First-principles data

hexagonal La2O2S (P-3m1)
functional: r2SCAN with independent particles and G0W0's gap, at 315 nm
Δn at 315 nm (for hν < direct Eg): 0.018
index of refraction at λ = 315 nm (if hν is below the direct bandgap): 2.25